Computed values

Q: What does ωB97M-V//ωB97X-D3(BJ) give for gaseous Co(CO)2(NO)(thf) (name: dicarbonyl(nitrosyl)(tetrahydrofuran)cobalt) (remark: spin-contaminated)?
A: The Co 3d AO contribution to the excess-electron MO (fragmented anion) is 87 %, the Co 4s AO contribution to the excess-electron MO (fragmented anion) is 11 % and the spatial extent (rms radius) of the excess-electron orbital in the fragmented anion is 1.0 Å.